DFT results

Q: What does DFT-PBEsol give for CsSrAlI6 (P312) (remark: without LO-TO splitting)?
A: The top zone-centre optical mode is 249 1/cm.

Q: What does PET-OMat-S (machine-learned potential) give for Ti4In2CO (P-3m1) (remark: without LO-TO splitting)?
A: The top zone-centre optical mode is 629 1/cm.

Q: What does DFT-PBEsol give for monoclinic yttrium indium oxide Y7InO12 (Pm, No. 6) (remark: without LO-TO splitting)?
A: The top zone-centre optical mode is 589 1/cm.

Task: estimate the DFT-HSE06 result for trigonal K6O2S (P-31m, No. 162) (at 1.5 GPa) (remark: without LO-TO splitting).
Answer: top zone-centre optical mode 321 1/cm

Task: estimate the DFT (LDA) result for Cs2YbCl4 (I4/mmm) (+1.5% biaxial strain in the (001) plane) (remark: without LO-TO splitting).
Answer: top zone-centre optical mode 252 1/cm

Q: What does SevenNet-0 (machine-learned potential) give for CdMg4S4Se (I-4m2) (remark: without LO-TO splitting)?
A: The top zone-centre optical mode is 350 1/cm.

Q: What does PET-MAD-S 1.6 (machine-learned potential) give for rhombohedral rubidium lanthanum indium iodide RbLaIn2I6 (R3, No. 146) (remark: without LO-TO splitting)?
A: The top zone-centre optical mode is 118 1/cm.

Q: What does DFT-r2SCAN give for In4AlP4Sb (Imm2) (+1.5% uniaxial strain along [010]) (remark: without LO-TO splitting)?
A: The top zone-centre optical mode is 388 1/cm.